DFT results

According to DFT (LDA), tetragonal (P42/nmc) HfO2 with Al on 6.25% of the cation sites and compensating vacancies on 1.56% of the O sites (clamped to the polar phase's (111) plane at +1% biaxial strain, in its own lowest orientation, one quasi-random Hf30Al2O63 cell) (remark: not checked against measurements; the tetragonal cell is distorted, and is tetragonal only on average) has a ⟨ε∞⟩ of 5.03.

At the DFT-PBEsol level, ZrO2:(Y,W) in the polar Pca2₁ phase, on 12.5% and 6.25% of cation sites respectively (zero pressure, one Zr26Y4W2O64 SQS) (remark: not checked against measurements) shows a ⟨ε∞⟩ of 5.50.

At the DFT-PBEsol level, dual cation-doped m-HfO2 (P21/c) with Al on 6.25% and Y on 6.25% of cation sites and charge-compensating vacancies on 3.12% of O sites (zero pressure, one Hf28Al2Y2O62 SQS) (remark: not checked against measurements) shows a ⟨ε∞⟩ of 4.76.

According to DFT-r2SCAN, monoclinic (P21/c) Hf0.5Zr0.5O2 with Yb on 18.8% of the cation sites and compensating vacancies on 4.69% of the O sites (stress-free, one quasi-random Hf13Zr13Yb6O61 cell) (remark: not checked against measurements) has a ⟨ε∞⟩ of 4.48.

According to DFT-r2SCAN, zirconium-doped tetragonal HfO2 (P42/nmc) at 50% cation substitution, dopants stacked in consecutive adjacent cation planes normal to the polar structure's c axis (relaxed lattice, Hf16Zr16O64 simulation cell) (remark: not checked against measurements) has a ⟨ε∞⟩ of 4.91.

At the DFT-PBEsol level, charge-compensated Er-doped tetragonal ZrO2 (P42/nmc) with Er on 12.5% of cation sites and vacancies on 3.12% of O sites (zero pressure, one Zr28Er4O62 SQS) (remark: not checked against measurements) shows a ⟨ε∞⟩ of 5.41.

According to DFT (LDA), monoclinic (P21/c) ZrO2 with Si on 12.5% of the cation sites, with the dopants clustered on neighbouring sites (stress-free, Zr28Si4O64 cell) (remark: not checked against measurements) has a ⟨ε∞⟩ of 5.04.

According to r2SCAN+rVV10, charge-compensated Lu-doped tetragonal ZrO2 (P42/nmc) with Lu on 6.25% of cation sites and vacancies on 1.56% of O sites (in-plane lattice fixed to the polar phase's (001) plane at -2% biaxial strain, most stable orientation of this phase, one Zr30Lu2O63 special quasirandom structure) (remark: not checked against measurements) has a ⟨ε∞⟩ of 5.05.

At the DFT-r2SCAN level, tetragonal (P42/nmc) HfO2 with Ca on 3.12% of the cation sites and compensating vacancies on 1.56% of the O sites (clamped to the polar phase's (001) plane at -2% biaxial strain, in its own lowest orientation, one quasi-random Hf31CaO63 cell) (remark: not checked against measurements) shows a ⟨ε∞⟩ of 4.71.

According to r2SCAN+rVV10, monoclinic (P21/c) Hf0.5Zr0.5O2 with Yb on 12.5% of the cation sites and compensating vacancies on 3.12% of the O sites (stress-free, one quasi-random Hf14Zr14Yb4O62 cell) (remark: not checked against measurements) has a ⟨ε∞⟩ of 4.56.

At the DFT (LDA) level, Hf0.5Zr0.5O2 in the tetragonal P42/nmc phase with 12.5% titanium substitution on the cation sublattice (zero pressure, one Hf14Zr14Ti4O64 SQS) (remark: not checked against measurements; the tetragonal cell is distorted, and is tetragonal only on average) shows a ⟨ε∞⟩ of 5.56.

According to DFT-PBEsol, tetragonal (P42/nmc) HfO2 with Si on 6.25% of the cation sites (clamped to the polar phase's (111) plane at +1% biaxial strain, in its own lowest orientation, one quasi-random Hf30Si2O64 cell) (remark: not checked against measurements; the tetragonal cell is distorted, and is tetragonal only on average) has a ⟨ε∞⟩ of 5.01.

According to r2SCAN+rVV10, ZrO2 in the tetragonal P42/nmc phase with 12.5% gadolinium and 12.5% niobium substitution on the cation sublattice (zero pressure, one Zr24Gd4Nb4O64 SQS) (remark: not checked against measurements) has a ⟨ε∞⟩ of 5.10.

According to r2SCAN+rVV10, polar orthorhombic (Pca21) Hf0.5Zr0.5O2 with S on 3.12% of the anion sites (stress-free, one quasi-random Hf16Zr16O62S2 cell) (remark: not checked against measurements) has a ⟨ε∞⟩ of 5.11.

According to r2SCAN+rVV10, charge-compensated La-doped tetragonal Hf0.5Zr0.5O2 (P42/nmc) with La on 12.5% of cation sites and vacancies on 3.12% of O sites (zero pressure, one Hf14Zr14La4O62 SQS) (remark: not checked against measurements; the tetragonal cell is distorted, and is tetragonal only on average) has a ⟨ε∞⟩ of 4.85.

At the DFT-r2SCAN level, tetragonal (P42/nmc) ZrO2 with Ga on 6.25% of the cation sites and compensating vacancies on 1.56% of the O sites (clamped to the polar phase's (111) plane at +3% biaxial strain, in its own lowest orientation, one quasi-random Zr30Ga2O63 cell) (remark: not checked against measurements; the tetragonal cell is distorted, and is tetragonal only on average) shows a ⟨ε∞⟩ of 4.91.